Simulation summary

crystal  method  remark  E<sub>a</sub> along the proposed path (from the adsorbed reactant) [eV]
Al(CH<sub>3</sub>)<sub>2</sub>* dissociation into Al(CH<sub>3</sub>)* and CH<sub>3</sub>* on Mo(110)  optB88-vdW//rev-vdW-DF2  the same calculation in rev-vdW-DF2 missed its lab check; no saddle, as the path falls straight to the products  0.05